Within PBEsol+DMFT, VTi2Si2Ge (Cmmm, #65) is found to have a long-time d-shell moment in the paramagnet (maximum over sites) of 0.257 μ_B, a max. instantaneous d moment of 1.845 μ_B and a quasiparticle mass renormalization of 1.206. alpha-vanadium(V) oxide (Pmmn, #59) (biaxially strained by -1% in the (001) plane) was studied in PBEsol+DMFT, where its long-time d-shell moment in the paramagnet (maximum over sites) equals 0.028 μ_B and its max. instantaneous d moment equals 1.462 μ_B.